Computed values

Within rev-vdW-DF2//r2SCAN+rVV10, the reaction SiH3CH3(g) → SiH2CH3* + H* (dissociative adsorption) at neighbouring atoms of two dimers in one row (bare Ge and bare Ge) on clean Si(001)-2×1 (2.36 nm² cell) (remark: r2SCAN+rVV10 missed its lab check on barriers; a state with two lone dangling bonds may have a lower, spin-polarized form) is found to have a barrier height referenced to the adsorbed state of 0.61 eV, an E_TS − E(separated reactants) of 0.17 eV, a reverse activation energy of 1.32 eV and an effective energy barrier (largest climb from any state to any later state on the path) of 0.61 eV.

Within ωB97M-V//r2SCAN+rVV10, the reaction benzotriazole → C6H4N3* + H* (by N-H scission, opening one of the surface's Si-O bonds) on non-crystalline SiO2 with 4.1 surface OH groups per square nanometer (A = 1.45 nm² per cell) (remark: r2SCAN+rVV10 missed its lab check on barriers; one patch of a glass that a learned potential made; the slab has a lower form) is found to have a surface reaction barrier starting from the adsorbed state of 2.00 eV and an energy of the transition state with respect to the separated reactants of 0.57 eV.

The etch step H2O2(g) → H2O (near the surface, with no covalent bond to it) + O (on its neighbour Si and the site's own Si), with the surface's Si-Si (the named bond) parted (the first reaction of H2O2 near the Si-Si back bond of (*Si)2SiF2; once the site has reacted with 1 HF) on (111) surface of silicon with one H atop every top-layer Si atom (surface area of 1.15 nm² per cell) was studied in HSE06-D3(BJ)//r2SCAN+rVV10 (remark: r2SCAN+rVV10 missed its lab check on barriers; another bond may react more easily), where its E(TS) − E(adsorbed state) equals 0.67 eV, its E_TS − E_separated reactants equals 0.41 eV, its reverse activation energy equals 5.56 eV and its overall activation barrier (maximum energy increase from any state to a subsequent one) equals 0.67 eV.

Within HSE06-D3(BJ)//r2SCAN+rVV10, the reaction O-H* + AlMe2(OiPr) → O-AlMe2* + iPrOH (first ligand exchange) on hydroxylated α-Al2O3(0001), with 15.3 bridging OH per nm² (in-plane supercell area of 1.37 nm²) (remark: r2SCAN+rVV10 missed its lab check on barriers) is found to have an E_act (adsorbed reactants → TS) of 0.63 eV, a barrier height measured from the separated reactants of -1.70 eV, a reverse activation energy relative to the adsorbed products of 0.39 eV and an overall barrier height including desorption, max(E_j − E_i) over all states i and later states j of 1.52 eV.